First-principles data

Task: estimate the r2SCAN result for NbV4Rh5 (P4/mmm) (-1.2% uniaxial strain along [100]).
Answer: cell volume per atom 13.8 Å³/atom